Computed values

compound & space group & system & method & remark & result \\
\hline
Cu$_4$Pt$_7$ & P$\bar{1}$, #2 & - & MEAM (force field) & - & bulk modulus B 215 GPa \\
InKO$_2$ & R$\bar{3}$m, #166 & neutral K vacancy (V$_{K}$), 28-atom cell & DFT-r2SCAN & - & mean outward relaxation of the nearest neighbours around the defect 0.054 Å; largest displacement magnitude among host-lattice atoms 0.112 Å \\
ordered CuGaS$_{0.5}$Te$_{1.5}$ & C2, #5 & Ag atom occupying a Cu lattice site (Ag$_{Cu}$), 1 in 8 & DFT-r2SCAN & - & ΔE$_{sub}$ 0.20 eV \\
B$_2$Cd$_2$O$_5$ & P$\bar{1}$, #2 & Cu atom occupying a Cd lattice site (Cu$_{Cd}$) (site 2 of 2), 1 in 8 & DFT-PBEsol & doubtful & theoretical largest energy gap near the Fermi level 0.964 eV \\
BeHg$_6$MgS$_8$ & F$\bar{4}$3m, #216 & - & PET-OMAD-S (machine-learned potential) & - & bulk modulus B 61 GPa \\
As$_5$HfLa$_4$ (100) surface & I4, #79 & 18.8 Å film & DFT-PBEsol & doubtful & density of electronic states g(E) within roughly 0.2 eV on either side of the Fermi level 0.309 states/eV per atom \\
O$_6$RuTeTl (11$\bar{2}$0) surface & P312, #149 & 7.9 Å film & mTASK & - & total magnetic moment per atom 0.14 Bohr magnetons per atom \\
CuTi$_6$Zn & P4/mmm, #123 & neutral Ti vacancy (V$_{Ti}$) (next to 8 Ti and 4 Zn), 32-atom cell & DFT-r2SCAN & - & mean outward relaxation of the nearest neighbours around the defect -0.027 Å; largest displacement magnitude among host-lattice atoms 0.056 Å \\
Mn4FeNi5 & C2/m & (100) surface, 11.5 Å film & DFT-PBEsol & - & density of electronic states g(E) within roughly 0.2 eV on either side of the Fermi level 0.860 states/eV per atom; spin polarisation near the Fermi level -56.47 %; maximum local spin moment 3.843 μ_B \\
Nb8Mn5Fe3 & Pm-3m & - & SevenNet-l3i5 (machine-learned potential) & - & NbMn–NbFe mixing energy (Pm$\bar{3}$m endmembers as reference) -6.818 meV per atom; Poisson's ratio from the Hill-averaged bulk and shear moduli 0.409; polycrystalline longitudinal sound velocity 5.284 km/s; speed of sound (shear waves, polycrystal) 2.074 km/s; elastic Debye temperature θ$_D$ 287.8 K \\
Ge$_3$IrSr & I4mm, #107 & - & DFT-PBEsol & - & formation energy from the elements -0.58 eV atom⁻¹ \\
AlAuTi & I4mm, #107 & - & WC & doubtful: it includes the strain energy of another functional's geometry & formation energy from the elements -0.47 eV atom⁻¹ \\
Ti2VMoC4 & R3m & - & DFT-PBEsol & without LO-TO splitting & highest optical phonon frequency at Γ 727 cm^-1 \\
IrNi$_4$Pd$_3$Si$_8$ & Cm, #8 & neutral H at an interstitial site (H$_{i}$), 32-atom cell, from the pure elements & DFT-r2SCAN & - & E$_{form}$ 0.92 eV \\
Mn$_2$S$_4$V (110) surface & C2/m, #12 & 9.2 Å film & DFT-HSE06 & - & total magnetic moment per atom 1.57 Bohr magnetons per atom \\
CoAl & P213 & - & PET-OMat-S (machine-learned potential) & - & V/N 12.1 Å^3/atom \\